Calculated properties

| Formula | Symmetry | Case | Functional | Remark | Result |
|---|---|---|---|---|---|
| RbMgBiCl6 | P312 | - | r2SCAN | - | V/N 32 Å^3/atom |
| YTaN2O | No. 154 | - | LDA | doubtful: it includes the strain energy of another functional's geometry | formation energy per atom -2.3 eV per atom |
| BiOBr | - | sheet | HSE06@PBE | - | E_vac − E_VBM 7.9 eV |
| Ba2SnTiO6 | No. 123 | P4/mmm symmetry prior to optimization | SCAN | - | calculated direct gap E_g,dir 3.272 eV |